compound & symmetry & system & method & remark & A$_{iso}$(¹⁷⁷Hf) [MHz] & ¹⁷⁷Hf dipolar HFC A$_{dip}$ (A∥ = A$_{iso}$ + 2A_dip) [MHz] \\
\hline
monoclinic HfO2 & P21/c & Sc on Hf's site next to W on Hf's site, charge -1, spin 1, about C1 symmetry, nucleus: Hf with 7 O at 2.05 to 2.25 Å, 3.41 Å from the atom with the most spin & r²SCAN on HSE06 geometries & hardly checked against measurements for such a metal; the isotropic part lacks core polarization & 8.59 & 0.23 \\